* Mg2La3Ga (Cmmm): r2SCAN meta-GGA total EPC strength λ 0.785, conduction-electron mean free path at 300 K 1.656 nm
* ClI2Rb3 (P-3m1, trigonal), using the Cs3ClI2 cell parameters: TM theoretical band gap 3.61 eV
* AgH3Na (I4/mmm, tetragonal): HSE06 hybrid DFT theoretical band gap 0.00 eV
* B2 iron monosilicide, (111) in-plane biaxial strain of +1%: HSE06 hybrid DFT DOS within ~0.2 eV of E_F 0.048 states/eV per atom, strain energy per atom 2.241 meV per atom, mean in-plane normal stress in the tension-positive convention 3.561 GPa
* Al2NiPt (Fm-3m, cubic): BLYP DOS within ~0.2 eV of E_F 0.399 states/eV per atom, mean Fermi velocity ⟨v_F⟩ 8.006 10⁵ m/s
* AlN3Sc2 (I4/mmm, tetragonal): r2SCAN meta-GGA theoretical band gap 0.67 eV
* AgNb2Ta3 (P4/mmm, tetragonal): HSE06 hybrid DFT DOS within ~0.2 eV of E_F 0.788 states/eV per atom
* Hf2OZr2 (P-3m1, trigonal): r2SCAN meta-GGA (remark: without LO-TO splitting) highest phonon wavenumber at q = 0 (without LO–TO splitting) 425 cm^-1
* HfInLi2Zn2 (I4/mmm, tetragonal): HISS DOS within ~0.4 eV of E_F 0.330 states/eV per atom
* BiS2SeY (P2/m, monoclinic): DFT-LDA theoretical band gap 1.13 eV
* B2 MnZn (Pm-3m, cubic): LAK DOS within ~0.2 eV of E_F 0.393 states/eV per atom, mean Fermi velocity ⟨v_F⟩ 8.211 10⁵ m/s, spin polarization around the Fermi energy -30.54 %, max. atomic spin moment m_s 4.006 μ_B [experimental value: Mn0.50Zn0.50 (alloy, β1, CsCl type, Pm-3m): ordered moment 3.4 μB (for Mn, canted, total Mn moment, neutron diffraction)]
* AgAl4CaGe2 (R-3m, rhombohedral): PET-OMat-S (machine-learned potential) formation energy -0.24 eV per atom